cubic MgS (100)/orthorhombic ZnAs (100) junction; r²SCAN+rVV10; ideal work of separation: 0.462 J/m^2; minimum interfacial distance: 2.45 angstrom; interface dipole potential step ΔV: -0.800 eV
Pm-3m ZrRh3(110) on Cm ScAl3N4(010) [wurtzite (11-20)]; r²SCAN+rVV10 (remark: this method failed a lab check: work of separation); ideal work of separation: 2.44 J/m^2